DFT results

| Formula | Space group | Case | Method | Remark | Result |
|---|---|---|---|---|---|
| IrH(PF3)/IrSi(011), Si-terminated, axes b < a < c | - | - | rev-vdW-DF2 | - | net QTAIM charge on the adsorbate -0.63 e; adsorption-induced work function change at a coverage of one adsorbate per 1.57 nm² 0.22 eV; wavenumber of the stiffest harmonic adsorbate mode 2090 cm-1 |
| hydrogenated amorphous silicon, with 10% H (modelled as H12Si108) | - | one CO molecule, at one cell's lowest site, centred 2.5 Å from the nearest atom of the undisturbed glass, closest contact O to H 2.53 Å | r2SCAN+rVV10 | not checked against measurements; a learned potential made the glass; for the intact gas, which may also react with the glass | binding energy of the dissolved species in the host (free gas as zero, negative if bound) -0.23 eV; change in zero-point energy on dissolution 0.03 eV |
| InAs (F-43m) with Mg on 3.12% of the In sites (5.6×10²⁰ cm⁻³) | - | periodic array of neutral dopants, at the undoped r2SCAN+rVV10 lattice, no spin-orbit coupling | HSE06 on r2SCAN geometries | not checked against measurements | number of free holes per dopant atom 1; theoretical Eg (undoped host) 0.381 eV |
| hydroxylated m-ZrO2(-111) surface (4.5 bridging OH/nm²) | - | MoO2Cl2 adsorbed on a full inhibitor layer of acetylacetone (enol) (bound by Hacac + OH* → C5H7O2* + H2O; 3.0 per nm²), less one molecule per cell,, surface cell area 1.33 nm² | transition-state theory on HSE06-D3(BJ)//r2SCAN+rVV10 | not checked against measurements; the reference layer relaxed to a lower form; with estimated vibrations | Arrhenius activation energy of molecular desorption at 400 °C 1.60 eV; log10 k_des (k_des in s⁻¹) for desorption of the intact molecule at 250 °C 3.3; log10 k_des (k_des in s⁻¹) for desorption of the intact molecule at 400 °C 6.7; log10 k_des (k_des in s⁻¹) for desorption of the intact molecule at 550 °C 8.9 |
| gaseous GeHCl2 | - | name: dichlorogermyl radical | ωB97M-V//ωB97X-D3(BJ) | - | positive-ion energy change on relaxing from the neutral's geometry -1.13 eV; energy change of the anion on relaxation from the neutral geometry -0.88 eV |
| pristine W(110) compared with an amorphous Si3N4 surface carrying 4.3 NH2 and 4.3 NH groups per nm² | - | initial uptake of bis(tert-butylimido)bis(dimethylamido)molybdenum after the inhibitor aniline (100 Pa; a full layer wherever it stays), gas-phase precursor at a pressure of 10 Pa | transition-state theory on optB88-vdW//r2SCAN+rVV10 (no better than guessing on published processes) | r2SCAN+rVV10 missed its lab check on sticking probabilities; first steps on ideal surfaces, not a film's selectivity; one patch of a glass that a learned potential made; the slab has a lower form; this approach missed its lab check on selectivity; uptake on W(110) is rough | orders of magnitude by which uptake on W(110) is faster than on Si3N4 at 150 °C 2.7; orders of magnitude by which uptake on W(110) is faster than on Si3N4 at 250 °C 2.4; orders of magnitude by which uptake on W(110) is faster than on Si3N4 at 350 °C 1.8 |
| gas-phase dissociative ionization e⁻ + BF3(NCMe) → BF2(NCMe) + F⁺ + 2 e⁻ | - | NCMe: acetonitrile | r2SCAN-D4//ωB97X-D3(BJ) | not checked against measurements | thermochemical onset at 0 K 23.17 eV |
| aqueous-phase hydrolytic Si–Br bond scission facilitated by HF in the SiH(SiH3)2–Br cluster representing a halogen-etched Si surface | - | microsolvated by 3 extra waters, 1 mol/L etchant, associative route | r2SCAN-D4/SMD//B3LYP-D4 | this method missed its lab check | ΔG of the reactant complex vs. separated reactants (25 °C) 30.7 kJ mol⁻¹; ΔG(separated reactants → intermediate adduct) at 25 °C 23.4 kJ mol⁻¹; G(TS2) − ΣG(isolated reactants) for Si–Br bond breaking with 2 H transfers at 25 °C 19.2 kJ mol⁻¹; G(product complex) − G(separated reactants) at 25 °C -2.1 kJ mol⁻¹ |
| acid hydrolysis of the Si–Cl bond in SiH2(SiH3)–Cl (a cluster model of halogen-etched silicon) by H3O⁺ in aqueous solution | - | microsolvated by 3 extra waters, 1 mol/L etchant, associative route | DLPNO-CCSD(T)/CBS//B3LYP-D4 plus ωB97M-V/SMD solvation | this method missed its lab check; probably too high, as the hydronium must stay beside the bond | Gibbs free energy barrier at 25 °C (largest rise from the reactants or any preceding minimum) 77.9 kJ mol⁻¹; log10 of the per-bond transition state theory rate in s⁻¹ at 25 °C in 1 M etchant -0.9 |
| appearance of I⁺ from gaseous CI3 under electron impact (co-products: CI2 + 2 e⁻) | - | - | ωB97M-V//ωB97X-D3(BJ) | not checked against measurements | thermochemical onset at 0 K 12.20 eV |
| O-vacancy defect near the interface of an amorphous SiO2 film on amorphous InGaZnO4 (model #2) | - | 5.3 Å into the amorphous SiO2 from interface 2, total charge +1, reaction: among the atoms of Si-H-Si, a step that breaks O-Si and Si-H and forms Si-Si and O-H | r²SCAN | one path at one site in one model; an end point may not be fully relaxed; may include a change elsewhere in the stack; the path dips below its start; the products have a lower arrangement; not checked against measurements | reaction energy, ΔE 1.38 eV |
| gaseous SbO2F | - | name: fluorodioxoantimony | ωB97X-D3(BJ) | - | distance from central Sb to ligand O 1.779 angstrom; distance between the antimony and fluorine atoms 1.883 angstrom; angle between the Sb–F and Sb–O bonds 108 °; angle O-Sb-O 143 ° |
| an extra V atom in amorphous SiO2 | - | Fermi level at mid-gap | PBEsol on r2SCAN geometries | not checked against measurements; a learned potential made the glass | ground-state charge state 1 e |
| electron-induced fragmentation of gas-phase RuBr into Br⁺, a neutral ruthenium atom and 2 outgoing electrons | - | - | ωB97M-V//ωB97X-D3(BJ) | not checked against measurements; an atom's spin-orbit lowering may be too small | thermochemical onset at 0 K 15.10 eV |
| t-Hf0.5Zr0.5O2 (space group P42/nmc) with uncompensated vacancies on 3.12% of the O sublattice | - | epitaxially strained to the (111) plane of the polar phase at +2% biaxial strain, in its own lowest-energy orientation, single Hf16Zr16O62 SQS | DFT-LDA | not checked against measurements; the tetragonal cell is distorted, and is tetragonal only on average | minimum pseudocubic lattice parameter 5.039 angstrom; middle pseudocubic lattice parameter 5.051 angstrom; longest edge of the pseudocubic cell 5.151 angstrom |
| loss of one H atom from adsorbed CH3CHO to the surface, forming CH3CO* and H*, on Al-terminated RuAl(100) | - | - | r2SCAN+rVV10//rev-vdW-DF2 | not checked against measurements | ΔE_rxn (species adsorbed separately) 0.44 eV |
| bare C54-TiSi2(001) | - | Br atom (bonded to Ti of the surface) of reacted HBr (split into Br (on Ti) and H (on Si and Ti)), coverage 0.64 per nm² | RPBE ΔSCF on r2SCAN+rVV10 geometries | not checked against measurements; the thin slab distorts; the surface is metastable, as it has a lower form; other products may be lower | Br 3d5/2 binding energy shift relative to Br bonded to H in gas-phase HBr (work function of the adsorbate-free surface added) -5.14 eV |
| ordered Hf0.5Zr0.5O2 | Pc, no. 7 | substitutional Mn on the Hf site, ordered alloy, lowest-energy configuration for each charge state | r²SCAN | not checked against measurements | relaxation volume (charge state -2, electron reservoir at the VBM) 4.4 Å³; ΔV_rel (q = -2, EF = EC) 0.2 Å³ |
| O-loss channel forming BI⁻ in DEA to gaseous BOI | - | - | ωB97M-V//ωB97X-D3(BJ) | not checked against measurements | thermochemical onset at 0 K 7.99 eV |
| diamond cubic Si | - | pair made of a Si vacancy and substitutional As, charge 0, spin 1/2, about Cs symmetry, nucleus: As with 3 Si at 2.40 to 2.41 Å, part of the defect, 3.75 Å from the atom with the most spin | DD-PBE0 on HSE06 geometries | the isotropic part lacks core polarization | isotropic hyperfine coupling to arsenic-75 53.3 MHz; axial component T of the As-75 hyperfine tensor (A∥ = a_iso + 2T) 1.39 MHz |
| RuO4 on amorphous SiO2 with 4.1 OH/nm² | - | adsorbed as the whole molecule, 0.69 per square nanometre | r2SCAN+rVV10 | this method missed its lab check; one small patch, and a learned potential made the glass; the surface is metastable, as it has a lower form | electronic adsorption energy ΔE_ads, exothermic negative -0.64 eV |
| monoclinic HfO2 | - | Ru_i migration, path: the lowest for long-range travel within one plane, charge +1 | r²SCAN | the supercell may bias an open shell's anisotropy; not checked against measurements | slope of migration energy vs. tensile biaxial strain in the (001) plane 73 meV/%; change in migration barrier per unit tensile strain, uniaxial stress along [100] -96 meV/% |
| low-density amorphous InGaZnO4 (5.53 g/cm³) | - | O atom (bonded to 1 In, 2 Ga and 1 Zn; 3.29 Å from the defect) at an O vacancy (charge 0; the missing O was bonded to 2 In, 1 Ga and 1 Zn; nearest metals Zn at 1.5 Å, Ga at 1.6 Å, In at 2.3 Å, In at 2.6 Å and Zn at 3.8 Å) | HSE06 on r2SCAN geometries | such values missed their lab check; a learned potential made the glass; the sign means little, as η is near 1 | nuclear quadrupole coupling constant C_Q of ¹⁷O -2.91 MHz |
| Ni2ScAl | Fm-3m | r2SCAN structure | HSE | - | average carrier speed at the Fermi level 6.92 ×10⁵ m/s |